Simulation summary

r2SCAN run on Pd2Ni3Co5 [Amm2, no. 38] finished: net spin moment = 1.2 μB/atom
MACE-MPA-0 (machine-learned potential) run on Zn4CoY [F-43m, no. 216] finished: longitudinal wave velocity of the polycrystalline aggregate = 4.779 km/s, transverse wave speed cT in a polycrystalline solid = 2.558 km/s, Debye temperature from elastic constants = 341.6 K
rVV10 run on FeGe2C6P6 [P-31m, no. 162] finished: compression modulus = 29 GPa
TM run on Gd3NbO7 [C2221], +4.5% shear strain between [010] and [100] finished: maximum atom-resolved spin moment = 6.749 μ_B
SG4 run on B1 InSe, pressurized to 1.5 GPa finished: average DOS within approximately ±0.2 eV of the Fermi level = 0.463 states/eV per atom, mean Fermi speed = 9.169 10⁵ m/s, shear modulus (VRH average) = 18.61 GPa, VRH-averaged elastic modulus E = 51.19 GPa, c11 = 111.9 GPa, c12 = 46.48 GPa
PBEsol run on AgLi8 [I4/mmm, no. 139] finished: average DOS within approximately ±0.2 eV of the Fermi level = 0.460 states/eV per atom
r2SCAN run on NbMg3O4 [Cmmm, no. 65] finished: formation energy per atom = -2.5 eV per atom
HSE06 run on HgZn2S2Se [R3m] finished: length of lattice vector a = 3.986 angstrom, c-axis lattice parameter = 29.96 angstrom, ρ = 5.734 g/cm3, average nearest-neighbour interatomic distance = 2.417 angstrom